Computed values

According to r2SCAN, an O atom (bonded to 1 In and 2 Zn at 1.87 to 2.03 Å) in a-In-Zn-O (cation ratio In:Zn = 1:1) (no defects, quench #5) (remark: such values missed their lab check; a learned potential made the glass) has a ¹⁷O QCC (C_Q) of 4.52 MHz and an electric field gradient asymmetry parameter of 0.82.